a-Al0.6Lu0.4O1.5/GaSb insulator-semiconductor interface
functional: DFT-r2SCAN
remark: a learned potential made the glass; this method failed its lab check
gate insulator density ρ_ins: 5.658 g/cm³
electronic dielectric constant of the gate insulator: 3.026

film of VPt3 on AlGaN2(0001)
functional: DFT-r2SCAN
specific interfacial energy: 1.59 J/m2